Calculated properties

| compound | space group | system | functional | remark | pair binding energy (positive when binding is favorable) [eV] |
|---|---|---|---|---|---|
| Cu | Fm-3m | Mg-N pair (Mg on Cu's site and interstitial N), 108-site supercell, 2.00 Å apart, sharing 4 host neighbours, N beside 5 Cu | PBEsol on rescaled r²SCAN geometries | not checked against measurements | 0.339 |